Computed values

Crystal & Space group & Case & Functional & Mean outward shift of the defect site's first shell of neighbours [Å] & Largest shift of a host atom [Å] \\
\hline
Ru3Ir2Cu2Al3 & P-1 & neutral Ir vacancy, 30-atom cell & DFT-r2SCAN & -0.130 & 0.214 \\
Mg4AlNbO8 & F-43m & neutral Al vacancy, 56-atom cell & DFT-r2SCAN & 0.248 & 0.248 \\
ordered InP$_{0.375}$As$_{0.625}$ & R3m & neutral arsenic-on-phosphorus antisite (site 2 of 3), periodic cell with 48 atoms & DFT-r2SCAN & 0.059 & 0.061 \\
Pd6 Sb1 Sc1 & P4/mmm & neutral antimony-on-scandium antisite, periodic cell with 32 atoms & DFT-r2SCAN & 0.014 & 0.054 \\
Ga1 Mg1 O4 V1 & Imma & neutral magnesium-site vacancy, periodic cell with 28 atoms & DFT-r2SCAN & 0.126 & 0.155 \\
Au1 Sb1 Sn2 & R3m & neutral gold-site vacancy, periodic cell with 28 atoms & DFT-PBEsol & 0.099 & 0.296 \\
Ga6 Ge5 & R$\bar{3}$c & neutral germanium-site vacancy (6-fold site), periodic cell with 44 atoms & DFT-r2SCAN & -0.182 & 0.567 \\
Cr1 Ta8 & I4/mmm & neutral tantalum-site vacancy (14-fold site), periodic cell with 27 atoms & DFT-r2SCAN & -0.022 & 0.164 \\
Hf2Ta2S5Se3 & P3m1 & neutral Se-on-S antisite (site 5 of 5), 36-atom cell & r²SCAN+D3(BJ) & 0.081 & 0.081 \\
Cd1 Cu2 In2 Se5 & P1 & neutral selenium-site vacancy (site 5 of 5), periodic cell with 30 atoms & DFT-r2SCAN & -0.067 & 0.678 \\
B2 C2 Hf1 Sr1 & P$\bar{3}$m1 & neutral carbon-site vacancy, periodic cell with 24 atoms & DFT-r2SCAN & 0.112 & 0.119 \\
ordered ZrIn$_{0.5}$Al$_{0.5}$ & P4/mmm & neutral aluminum-on-indium antisite, periodic cell with 32 atoms & DFT-r2SCAN & -0.030 & 0.049 \\
SrTa2O6 & P4/mmm & neutral Ta vacancy, 36-atom cell & DFT-r2SCAN & -0.285 & 1.516 \\
Cr1 Ge1 V6 & Pm$\bar{3}$ & neutral chromium-site vacancy, periodic cell with 32 atoms & DFT-r2SCAN & 0.032 & 0.052 \\
Br1 La5 Sb3 & P6$_3$/mcm & neutral bromine-on-antimony antisite, periodic cell with 36 atoms & DFT-r2SCAN & 0.046 & 0.123 \\
F6 Li2 W1 & P$\bar{3}$1m & neutral lithium-site vacancy, periodic cell with 27 atoms & DFT-r2SCAN & 0.070 & 0.091 \\